Simulation summary

compound & symmetry & case & functional & compression modulus [GPa] \\
\hline
AgZrPd2 & P63/mmc & - & EAM (force field) & 134 \\
AlGaLi₂Se₂Te₂ & P1, #1 & - & PET-OMAD-S (machine-learned potential) & 31 \\
AlC₂Cr₂Hf & P6₃/mmc, #194 & - & r2SCAN & 154 \\
BeCd3S2Te2 & R3m & - & PBEsol & 53 \\
Ir₃MoPt₄ & I4/mmm, #139 & - & PET-OMat-S (machine-learned potential) & 279 \\
TaRh3B & Pm-3m & on the lattice of HfRh3B & PBEsol & 246 \\
CdLi₂S₂Se₂Si & Fmm2, #42 & - & MACE-MPA-0 (machine-learned potential) & 35 \\
Co₄Fe₃Pd & P6̄m2, #187 & - & MACE-MPA-0 (machine-learned potential) & 150 \\
FeCo3Ni12 & P4/mmm & - & MACE-MPA-0 (machine-learned potential) & 218 \\
GeSeTe & P1 & - & rev-vdW-DF2 & 24 \\
Hf₂Pd₉Pt₃Sc₂ & C2/m, #12 & - & PET-OMat-S (machine-learned potential) & 170 \\
CaPt₂SnZn & P4/nmm, #129 & - & HSE06 & 96 \\